Simulation summary

r²SCAN predicts that a Ga atom (bonded to 4 O; 2.32 Å from the defect) at interstitial H (charge +1; as a hydroxyl; nearest metals Ga at 2.3 Å, Zn at 2.5 Å, Zn at 2.6 Å, Ga at 2.6 Å and Zn at 2.8 Å) in melt-quenched amorphous InGaZnO4 (quench rate 270 K/ps) (remark: such values missed their lab check; a learned potential made the glass; includes a lasting rearrangement of the glass) has a quadrupole coupling C_Q of ⁷¹Ga of 12.9 MHz and a field-gradient asymmetry η of 0.80.